DFT results

- V9Ir (C2/m, monoclinic), (010) facet, 8.4 Å film: SevenNet-0 (machine-learned potential) surface energy 2.69 J/m²
- Sc4SbBi3 (P2/c, monoclinic): PET-MAD-S 1.6 (machine-learned potential) formation energy -0.92 eV per atom
- Ta7W5 (Cmmm, orthorhombic), neutral antisite tungsten on the tantalum sublattice (W_Ta) (next to 8 Ta), 24-atom cell: PBEsol density of states within about 0.4 eV of the Fermi level 0.761 states/eV per atom
- Mo2CoNi2Si4 (P-3m1, trigonal), (10-10) facet, 13.0 Å film: PET-OMat-S (machine-learned potential) surface energy 1.74 J/m²